Calculated properties

compound  symmetry  system  functional  remark  result
CH3-functionalized a-SiO2 with 4.1 Si-CH3 sites per nm²  -  N atom (in a molecule with no bond to the surface; bonded to H, C and N; donating an H bond to O) of intact adsorbed 1,2,4-triazole, adsorbate coverage of 0.69 per nm²  HSE06 ΔSCF on r²SCAN+rVV10 geometries  not checked against measurements; one small patch, and a learned potential made the glass  core-level N 1s binding-energy shift (relative to N bonded to H, C and N in gaseous triazole) -1.91 eV
beta-Si3N4  P6_3/m  complex of substitutional germanium on the silicon site and substitutional oxygen on the nitrogen site, charge +1, on the N site with 3 Si at 1.73 Å, atom: N with 2 Si at 1.73 to 1.74 Å and 1 Ge at 1.79 Å, 1.8 Å from the defect  r²SCAN ΔSCF  such values missed their lab check  N 1s core-level shift relative to the same site in the perfect crystal 0.77 eV; N 1s core-level binding energy shift relative to the average over N sites in the perfect crystal 0.87 eV; initial-state N 1s binding-energy shift with respect to the corresponding site in the pristine crystal 0.92 eV; final-state relaxation contribution to the N 1s BE shift from the perfect-lattice value at the same site -0.15 eV
wurtzite GaN  -  substitutional titanium on the gallium site, charge +1, atom: N with 1 Ti at 1.93 Å and 3 Ga at 1.99 Å, 1.9 Å from the defect  r²SCAN ΔSCF  such values missed their lab check  N 1s core-level shift (CLS) referenced to the ideal bulk crystal 0.50 eV; initial-state N 1s binding-energy shift with respect to the pristine crystal 0.60 eV; screening contribution to the N 1s binding-energy shift with respect to the pristine crystal -0.10 eV
Ru(0001), with a quarter layer of O in hcp hollows (2×2)  -  N atom (bonded to 3 H, and to Ru of the surface) of intact adsorbed NH3, coverage 0.99 per nm²  RPBE ΔSCF on r²SCAN+rVV10 geometries  not checked against measurements  EB(N 1s) + Φ(adsorbate-free surface) − EB(N 1s of N bonded to 3 H in gas-phase NH3) -0.37 eV
hydroxylated monoclinic HfO2(-111) surface (2.3 terminal OH/nm², 2.3 bridging OH/nm²)  -  N atom (bonded to 2 C and Si, and to Hf of the surface) of intact adsorbed SiMe2(NMe2)2, adsorbate coverage of 0.76 per nm²  r²SCAN ΔSCF on r²SCAN+rVV10 geometries  not checked against measurements  N 1s BE shift referenced to N attached to 2 C and one Si in BDMADMS vapor 0.42 eV; N 1s BE shift (initial-state only, vs. N bound to 2 C and Si in (Me2N)2SiMe2 gas) 1.82 eV; N 1s core-level shift due to final-state relaxation (reference: nitrogen attached to 2 C and one Si in an isolated SiMe2(NMe2)2 molecule) -1.40 eV